According to HSE06 hybrid DFT, HgTlLiO₃ (C2/m) has a calculated min. direct gap of 1.19 eV.